Computed values

r²SCAN predicts that an O atom (bonded to 2 In and 1 Ga; 3.06 Å from the defect) at an O vacancy holding one H (charge +1; as H on metal; the missing O was bonded to 2 In and 1 Ga; nearest metals Ga at 1.7 Å, In at 2.2 Å, In at 2.3 Å, Ga at 3.0 Å and Zn at 3.1 Å) in amorphous InGaZnO4 of low density (4.75 g/cm³) (remark: such values missed their lab check; a learned potential made the glass) has a nuclear quadrupole coupling constant C_Q of ¹⁷O of 5.39 MHz and an asymmetry parameter η of the electric field gradient tensor of 0.47.

LAK on r2SCAN geometries gives an O atom (bonded to 2 In and 1 Zn at 1.98 to 2.11 Å) in amorphous oxide with a metal composition of In:Ga:Zn = 4:1:1 (sample 7, generated by quenching, no defect introduced) (remark: such values missed their lab check; a learned potential made the glass) a nuclear quadrupole coupling constant C_Q of ¹⁷O of 5.10 MHz.

HSE06 on r2SCAN geometries gives an O atom (bonded to 1 In and 3 Zn; 3.49 Å from the defect) at an O vacancy holding two H (charge +2; as one H on metal and a hydroxyl; the missing O was bonded to 3 In and 1 Zn; nearest metals Zn at 1.9 Å, In at 2.1 Å, In at 2.2 Å, Ga at 3.7 Å and In at 3.8 Å) in amorphous In-Ga-Zn oxide (In:Ga:Zn = 2:1:2) (remark: such values missed their lab check; a learned potential made the glass) a nuclear quadrupole coupling constant C_Q of ¹⁷O of -1.76 MHz.

r²SCAN predicts that an O atom (bonded to 3 Zn; 3.56 Å from the defect) at interstitial H (charge +1; as a hydroxyl; nearest metals Zn at 2.2 Å, Zn at 2.4 Å, Zn at 2.4 Å, Zn at 2.5 Å and Zn at 3.2 Å) in amorphous In-Ga-Zn oxide (In:Ga:Zn = 2:1:3) (remark: such values missed their lab check; a learned potential made the glass; includes a lasting rearrangement of the glass) has a nuclear quadrupole coupling constant C_Q of ¹⁷O of 4.66 MHz and an asymmetry parameter η of the electric field gradient tensor of 0.50.

r²SCAN gives an O atom (bonded to 1 In and 2 Ga; 3.72 Å from the defect) at interstitial H (charge +1; as a hydroxyl; nearest metals Ga at 2.4 Å, Ga at 2.4 Å, In at 2.8 Å, In at 2.9 Å and Ga at 3.0 Å) in amorphous oxide of In and Ga in the atomic ratio 1:1 (remark: such values missed their lab check; a learned potential made the glass; includes a lasting rearrangement of the glass) a nuclear quadrupole coupling constant C_Q of ¹⁷O of 5.68 MHz and an asymmetry parameter η of the electric field gradient tensor of 0.52.

HSE06 on r2SCAN geometries gives an O atom (bonded to 2 In and 1 Ga; 3.02 Å from the defect) at an O vacancy (charge 0; the missing O was bonded to 3 In; nearest metals In at 1.4 Å, In at 2.1 Å, In at 2.2 Å, Ga at 3.1 Å and Zn at 3.3 Å) in amorphous oxide with a metal composition of In:Ga:Zn = 2:3:1 (remark: such values missed their lab check; a learned potential made the glass) a nuclear quadrupole coupling constant C_Q of ¹⁷O of 6.52 MHz.

r²SCAN predicts that an O atom (bonded to 1 In and 2 Ga; to 2 In and 2 Ga without the defect; 3.71 Å from the defect) at interstitial H (charge -1; as a hydroxyl; nearest metals Ga at 2.4 Å, Ga at 2.4 Å, In at 2.8 Å, Ga at 2.9 Å and Ga at 3.0 Å) in amorphous In-Ga-Zn oxide (In:Ga:Zn = 1:2:1) (remark: such values missed their lab check; a learned potential made the glass; it may ionize in a larger cell; metals trap two of the electrons, and in HSE06 such forms are almost never as stable as charge +1; includes a lasting rearrangement of the glass) has a nuclear quadrupole coupling constant C_Q of ¹⁷O of 4.99 MHz and an asymmetry parameter η of the electric field gradient tensor of 0.59.

r²SCAN gives an O atom (bonded to 1 In, 1 Ga and 1 Zn; 1.82 Å from the defect) at interstitial H (charge +1; as a hydroxyl; nearest metals In at 2.4 Å, Zn at 2.6 Å, In at 2.6 Å, In at 2.9 Å and Ga at 3.0 Å) in amorphous In-Ga-Zn oxide (In:Ga:Zn = 3:1:1) (remark: such values missed their lab check; a learned potential made the glass) a nuclear quadrupole coupling constant C_Q of ¹⁷O of 4.08 MHz and an asymmetry parameter η of the electric field gradient tensor of 0.45.

HSE06 on r2SCAN geometries predicts that an O atom (bonded to 1 In, 1 Ga and 2 Zn; to 1 In, 1 Ga and 1 Zn without the defect; 2.96 Å from the defect) at an O vacancy holding two H (charge +2; as one H on metal and a hydroxyl; the missing O was bonded to 1 Ga and 2 Zn; nearest metals Ga at 1.9 Å, Zn at 2.0 Å, Zn at 2.5 Å, Ga at 3.3 Å and Zn at 3.4 Å) in amorphous oxide with a metal composition of In:Ga:Zn = 1:1:2 (remark: such values missed their lab check; a learned potential made the glass) has a nuclear quadrupole coupling constant C_Q of ¹⁷O of 4.26 MHz.

r²SCAN predicts that an O atom (bonded to 4 Zn; 3.33 Å from the defect) at an O vacancy holding one H (charge -1; as H on metal; the missing O was bonded to 4 Zn; nearest metals Zn at 1.6 Å, Zn at 1.8 Å, Zn at 1.8 Å, Zn at 2.5 Å and Zn at 3.4 Å) in amorphous oxide of Ga and Zn in the atomic ratio 1:5 (remark: such values missed their lab check; a learned potential made the glass; metals trap two of the electrons, and in HSE06 such forms are almost never as stable as charge +1) has a nuclear quadrupole coupling constant C_Q of ¹⁷O of 1.78 MHz and an asymmetry parameter η of the electric field gradient tensor of 0.43.

LAK on r2SCAN geometries predicts that an O atom (bonded to 4 In at 2.13 to 2.24 Å) in amorphous oxide with a metal composition of In:Ga:Zn = 10:1:1 (sample 5, generated by quenching, no defect introduced) (remark: such values missed their lab check; a learned potential made the glass) has a nuclear quadrupole coupling constant C_Q of ¹⁷O of -2.10 MHz.

HSE06 on r2SCAN geometries gives an O atom (bonded to 2 In, 1 Ga and 1 Zn; 3.33 Å from the defect) at interstitial H (charge -1; as H on metal; nearest metals In at 1.8 Å, Ga at 2.5 Å, Zn at 2.7 Å, In at 3.0 Å and Ga at 3.1 Å) in amorphous oxide with a metal composition of In:Ga:Zn = 3:2:1 (remark: such values missed their lab check; a learned potential made the glass; usually not the lowest form at this charge) a nuclear quadrupole coupling constant C_Q of ¹⁷O of 3.24 MHz.

HSE06 on r2SCAN geometries predicts that an O atom (bonded to 2 In and 2 Ga; 3.99 Å from the defect) at interstitial H (charge -1; as a hydroxyl; nearest metals In at 2.6 Å, In at 2.6 Å, In at 2.6 Å, Ga at 2.8 Å and In at 2.9 Å) in amorphous oxide of In and Ga in the atomic ratio 2:1 (remark: such values missed their lab check; a learned potential made the glass; it may ionize in a larger cell; metals trap two of the electrons, and in HSE06 such forms are almost never as stable as charge +1) has a nuclear quadrupole coupling constant C_Q of ¹⁷O of 2.42 MHz.

HSE06 on r2SCAN geometries predicts that an O atom (bonded to 2 In, 1 Ga and 1 Zn; 2.57 Å from the defect) at an O vacancy with one H 3.8 Å away (charge -1; as H on metal; the missing O was bonded to 1 Ga and 2 Zn; the metals nearest to the vacant site are In at 1.6 Å, In at 1.8 Å, Zn at 1.9 Å, Zn at 3.5 Å and In at 3.6 Å) in amorphous oxide with a metal composition of In:Ga:Zn = 5:1:3 (remark: such values missed their lab check; a learned potential made the glass; it may ionize in a larger cell; metals trap two of the electrons, and in HSE06 such forms are almost never as stable as charge +1) has a nuclear quadrupole coupling constant C_Q of ¹⁷O of 2.35 MHz.

LAK on r2SCAN geometries predicts that an O atom (bonded to 2 Ga and 1 Zn; 2.98 Å from the defect) at an O vacancy holding one H (charge +1; as H on metal; the missing O was bonded to 3 Ga; nearest metals Ga at 1.8 Å, Ga at 2.3 Å, Ga at 3.1 Å, Zn at 3.1 Å and Ga at 3.5 Å) in amorphous Ga-Zn oxide (Ga:Zn = 5:1) (remark: such values missed their lab check; a learned potential made the glass) has a nuclear quadrupole coupling constant C_Q of ¹⁷O of 5.51 MHz.

LAK on r2SCAN geometries predicts that an O atom (bonded to 1 In, 1 Ga and 2 Zn; 3.22 Å from the defect) at interstitial H (charge -1; as a hydroxyl; nearest metals Zn at 2.5 Å, In at 2.6 Å, Zn at 2.9 Å, In at 2.9 Å and Zn at 3.4 Å) in amorphous In-Ga-Zn oxide (In:Ga:Zn = 1:1:4) (remark: such values missed their lab check; a learned potential made the glass; metals trap two of the electrons, and in HSE06 such forms are almost never as stable as charge +1; includes a lasting rearrangement of the glass; the sign means little, as η is near 1) has a nuclear quadrupole coupling constant C_Q of ¹⁷O of -1.79 MHz.